[PBEsol ΔSCF on HSE06 geometries] SiO2/strained-Si0.75Ge0.25(110) (in-plane lattice constant of Si), added P atom (bonded to 2 O at 1.61 to 1.62 Å and 1 Si at 2.34 Å; 1.5 Å into the amorphous SiO2 from the interface) at a Si dangling bond (backed by two O and one Si) with P in place of the Si (charge 0; 1.5 Å into the amorphous SiO2 from the interface) in a stack (remark: atoms' shifts narrowly missed their lab check; one small model of the interface): P 2p3/2 BE referenced to the Si0.75Ge0.25 VBM (calibrated to a single experimental peak) = 131.39 eV